Simulation summary

SevenNet-0 (machine-learned potential) predicts that ordered Sn0.25Si0.75C (space group #160) has a formation energy from the elements of 0.89 eV/atom.